Simulation summary

LaYPd2O5 [Pm] by DFT-r2SCAN -> formation energy from the elements -2.40 eV per atom
Zr<sub>2</sub>VRe [#166] by DFT-PBEsol -> formation energy from the elements -0.06 eV per atom
Lu3N2 [P-3m1] by PET-OMAD-S (machine-learned potential) -> formation energy from the elements -1.39 eV per atom
Sc<sub>6</sub>Co<sub>3</sub>IrSn<sub>2</sub> [#107] by DFT-r2SCAN (remark: doubtful: it relaxed to a cell whose proportions differ from the given one's by over 8%) -> formation energy from the elements -0.58 eV per atom
Ba2Al3InSe4Te4 [Pm] by PBEsol+D3 (remark: doubtful: it includes the strain energy of another functional's geometry) -> formation energy from the elements -0.98 eV per atom
YPt<sub>2</sub>Cu<sub>3</sub> [#44] by DFT-HSE06 -> formation energy from the elements -0.65 eV per atom
AgHgPSe<sub>4</sub> [#7] by DFT-PBEsol -> formation energy from the elements -0.13 eV per atom
ZrIr<sub>2</sub>Cu [#123] by DFT-PBEsol -> formation energy from the elements -0.54 eV per atom
ZnAl2SiN4 [I-42m] by DFT-r2SCAN -> formation energy from the elements -1.29 eV per atom
Zr3MoCu2 [P4/mmm] by DFT (LDA) (remark: doubtful: it includes the strain energy of another functional's geometry) -> formation energy from the elements -0.08 eV per atom
Mg<sub>3</sub>YZn<sub>4</sub> [#123] by PET-OMAD-S (machine-learned potential) -> formation energy from the elements -0.20 eV per atom
VPt<sub>2</sub>Ag [#123] by DFT-HSE06 -> formation energy from the elements -0.42 eV per atom
ZnNiSb<sub>2</sub> [#164] by vdW-DF-C09 -> formation energy from the elements -0.04 eV per atom
AlGaTe<sub>5</sub> [#82] by SCAN+rVV10 -> formation energy from the elements -0.29 eV per atom
InB<sub>4</sub>NP<sub>4</sub> [#160] by DFT-r2SCAN -> formation energy from the elements -0.37 eV per atom
PtAuCuZn [#47] by DFT-HSE06 (remark: doubtful: it includes the strain energy of another functional's geometry) -> formation energy from the elements -0.38 eV per atom